DFT results

compound	space group	case	functional	remark	result
Fe2CoNi5	Pbam	neutral Co-on-Ni antisite (site 3 of 3), 32-atom cell, from the pure elements	r²SCAN	-	formation energy 0.12 eV
K₄Ag₂SbBi	Amm2	-	r²SCAN	-	volume 34.9 Å³/atom
Rb2OsF2Br4	C2/m	-	HSE06	-	computed widest gap near the Fermi level 2.224 eV; computed gap between filled and empty levels 2.224 eV; largest spin moment on one atom 1.181 μB
barium cadmium diphosphate	P1̄	-	HSE06	-	computed widest gap near the Fermi level 5.651 eV; computed gap between filled and empty levels 5.651 eV
CaTiSb₂	R3m	Sc_{Ca}, substituted fraction x = 1/7	r²SCAN	-	lattice constant a 4.100 Å; lattice constant c 21.65 Å; mean distance from the doped site to its 6 nearest neighbours 3.058 Å; change in volume per atom -1.782 %
KZnP	-	(112̄0) thin film, about 10 Å thick, orientation given in the ordered crystal's axes, with cesium in place of the outermost potassium	r²SCAN	-	electron affinity 1.56 eV
chalcopyrite CuAlSe2	I-42d	Sc substituting for Cu, 1 in 8	r²SCAN+rVV10	doubtful: it includes the strain energy of another functional's geometry	substitution energy 0.45 eV
GdVO4	I41/amd	-	mBEEF	-	computed widest gap near the Fermi level 3.294 eV; computed gap between filled and empty levels 3.294 eV